amorphous InGaZnO4 (cooled at 3 K/ps), Ga atom (bonded to 4 O at 1.82 to 1.88 Å), defect-free, quenched sample 5 by LAK on r²SCAN geometries (remark: such values missed their lab check; a learned potential made the glass) => ⁷¹Ga quadrupole coupling C_Q (eQV_zz/h) 12.1 MHz
amorphous indium gallium zinc oxide with an atomic ratio of In:Ga:Zn = 1:3:2, Ga atom (bonded to 4 O; 3.74 Å from the defect) at an O vacancy holding one H (charge -1; as H on metal; the missing O was bonded to 1 In, 1 Ga and 2 Zn; nearest metals Zn at 1.4 Å, Ga at 1.6 Å, Zn at 2.3 Å, In at 2.4 Å and Ga at 3.4 Å) by HSE06 on r²SCAN geometries (remark: such values missed their lab check; a learned potential made the glass; it may ionize in a larger cell; metals trap two of the electrons, and in HSE06 such forms are almost never as stable as charge +1) => ⁷¹Ga quadrupole coupling C_Q (eQV_zz/h) -11.2 MHz